Calculated properties

extra carbon atom in an interstitial position near the SiO<sub>2</sub>/SiC(11-20) boundary (4H polytype), 0.7 Å into the amorphous SiO2 from interface 2, bonded to 1 C + 1 O at charge +2, bonded to 1 C + 1 O + 1 Si at charge -2 by r2SCAN (remark: one site in one model; one charge is only metastable; the same calculation in HSE06 missed its lab check) -> 0/-1 trap level above the valence band edge of 4H-SiC 2.62 eV